Within r²SCAN+rVV10, a rutile TiO2 supercell (16 formula units) with 1 C substituting for Ti (stress-free, space group Cm) (remark: not checked against measurements) is found to have an effective coordination number of C of 3, a largest displacement of C from its ideal site of 1.12 Å and a largest displacement of O from its ideal site of 0.41 Å.